Fe4AlSi8 (P4/mmm, no. 123) (double counting: fixed, kelvin: 600) was studied in PBEsol+DMFT at 600 K with a fixed double counting, where its magnetic ions' share of the states at the poorer edge of the gap by DMFT, taken as 0 if there is no gap or a wide band sets it equals 0.0 %.

Within r2SCAN+rVV10, Ba2As (I4/mmm, no. 139) is found to have a density of 5.22 g/cm³, an energy above competing phases of 65 meV/atom and a states at Fermi level of 0.52 per eV per atom.

Within r2SCAN, TiMn6Ge6 (Immm) is found to have a density of 7.43 g/cm³, an energy above competing phases of 48 meV/atom, a cohesive energy of 3.85 eV/atom and a states at Fermi level of 0.35 per eV per atom.

Within r2SCAN, β-IrSn4 is found to have a formation energy of -0.15 eV/atom.

Na4SrAs2 (R-3m, no. 166) was studied in r2SCAN+rVV10, where its formation energy equals -0.73 eV/atom.

Within r2SCAN+U+rVV10, K2NiMnCl6 (P4/mmm, no. 123) is found to have a computed band gap of 2.47 eV.

K4NbO4 (I-4, no. 82) was studied in r2SCAN, where its volume equals 26.5 Å³/atom.

Within r2SCAN+U, sodium tetrafluoroferrate(III) (Cmmm, no. 65) is found to have a density of 3.34 g/cm³ and an energy above competing phases of 31 meV/atom. In experiments on NaFeF4 (NaNbO2F2 type, P21/c), the density is 3.28 g/cm³ (single crystal, measured density).

V3AsN (Cmcm, no. 63) (treated as non-magnetic) was studied in r2SCAN, where its density equals 6.79 g/cm³, its cohesive energy equals 5.19 eV/atom and its states at Fermi level equals 0.79 per eV per atom.

Within r2SCAN, B2CS (P-4m2, no. 115) is found to have a density of 3.10 g/cm³ and a cohesive energy of 5.92 eV/atom.

Within r2SCANh, Ra2YTaO6 (Fm-3m, no. 225) is found to have a computed least direct gap of 4.91 eV, a density of 8.78 g/cm³ and an energy above competing phases of -92 meV/atom.

Within r2SCAN, Re5MnB2 (Amm2, no. 38) (treated as non-magnetic) is found to have a density of 17.64 g/cm³, a cohesive energy of 6.82 eV/atom and a states at Fermi level of 0.59 per eV per atom.

Within r2SCAN+U fit to orders, Monte Carlo, Cs9Mn5F24 (P4/mmm) (transition: Curie) is found to have a Curie temperature by the fit to orders of 47 K.

TiOsP2 (P21/m, no. 11) was studied in r2SCAN+rVV10, where its magnetic moment equals 0.00 μB/atom.

Y3Th2P4 (P-3m1, no. 164) was studied in r2SCAN+rVV10 (remark: the magnetic order is undecided), where its magnetic moment equals 0.16 μB/atom.

Within r2SCAN, Ti2B2C (P63/mmc, no. 194) is found to have a formation energy of -1.05 eV/atom.

Within r2SCAN+U fit to orders, Monte Carlo, gamma-sodium ferrite (transition: Néel) is found to have a Néel temperature by the fit to orders of 712 K. In the lab, NaFeO2 (β, orthorhombic, Pna21) shows a Néel temperature of 723 K.

WRe3N4Cl8 (C2) was studied in r2SCAN+U+rVV10, where its formation energy equals -0.47 eV/atom.

V2Mn2FeB2 (Pmmn, no. 59) was studied in r2SCAN, where its magnetic moment equals 0.00 μB/atom.

yttrium orthochromite (Pnma, no. 62) was studied in PBE, where its shear modulus equals 94 GPa and its Young's modulus equals 241 GPa.

ferrosoferric oxide (Imma, no. 74) was studied in r2SCANh, where its density equals 5.18 g/cm³. Experimentally, Fe3O4 (spinel, Fd-3m) has a density of 5.24 g/cm³ (X-ray density).

NaCdSb (Pnma, no. 62) was studied in HSEsol, where its volume equals 26.2 Å³/atom.

Cs2MnTeO6 (Imm2, no. 44) was studied in r2SCAN+U, where its formation energy equals -1.64 eV/atom.

MoNi (P21/m, no. 11) was studied in r2SCAN, where its bulk modulus equals 258 GPa.